Task: estimate the LDA result for a B<sub>4</sub>N<sub>2</sub>AsP(11-20) slab (R3m, no. 160) (film thickness 7.4 Å).
Answer: electronic density of states near the Fermi level (within about 0.2 eV) 0.060 states/eV per atom

Q: What does WC give for vanadium at the Ti position (site 2 of 2) in ordered Hf<sub>0.5</sub>Ti<sub>0.5</sub>N (P2/m, no. 10) (sublattice concentration 1/6) (remark: doubtful: it includes the strain energy of another functional's geometry)?
A: The substitutional energy is 1.6 eV.